Computed values

compound  symmetry  system  method  net magnetic moment μ [μB/atom]  measured
Ni2PbO3  Cmmm, No. 65  -  TPSS  0.20  -
CrNaTeS4  P2/m, No. 10  ε_[010] = -3%, uniaxial  DFT-PBE  0.43  -
PtNi3  Pmmm  -  WC  0.58  Ni0.75Pt0.25 (alloy): saturation moment per atom 0.44 μB
Sr4Co6O13  Fmm2  -  DFT-r2SCAN  0.00  -